cubic BiPtSe (space group No. 198), (001) slab, film thickness 6.4 Å
functional: HISS
remark: doubtful: it includes the strain energy of another functional's geometry
surface energy: 0.44 J/m2

V4Al3 (space group I4/mmm), (100) surface, 6.2 Å film
functional: PBEsol
surface energy: 2.49 J/m2

Ca2AlBiO6 (space group P21/c), (010) surface, 8.4 Å film
functional: r²SCAN+D3(BJ)-ATM
surface energy: 1.56 J/m2

monoclinic SnAg₅ (space group No. 12), (010) slab, film thickness 8.8 Å
functional: r²SCAN
surface energy: 0.92 J/m2

tetragonal WVGe₄ (space group No. 123), (110) slab, film thickness 6.9 Å
functional: HSE06
remark: doubtful: it includes the strain energy of another functional's geometry
surface energy: 1.64 J/m2

tetragonal Mn₂Rb₃Br₇ (space group No. 139), (001) slab, film thickness 13.6 Å
functional: r²SCAN
remark: not the ground state
surface energy: 0.09 J/m2

hexagonal InNbS₂ (space group No. 187), (112̄0) slab, film thickness 9.8 Å
functional: PBEsol
surface energy: 1.19 J/m2

monoclinic Al₂Cs₂P₂S (space group No. 12), (010) slab, film thickness 9.9 Å
functional: HISS+SOC
remark: doubtful: it includes the strain energy of another functional's geometry
surface energy: 0.44 J/m2

tetragonal Sc₂La₂Sb₂P (space group No. 139), (100) slab, film thickness 12.0 Å
functional: PBEsol
surface energy: 0.83 J/m2

orthorhombic AlInSr₃Si₂ (space group No. 44), (100) slab, film thickness 8.5 Å
functional: PBEsol
surface energy: 0.94 J/m2

orthorhombic gallium vanadate (space group No. 63), (110) slab, film thickness 9.2 Å
functional: PBEsol
surface energy: 2.05 J/m2

cubic AuBa₂P (space group No. 225), (110) slab, film thickness 13.8 Å
functional: HSE03
remark: doubtful: it includes the strain energy of another functional's geometry
surface energy: 0.49 J/m2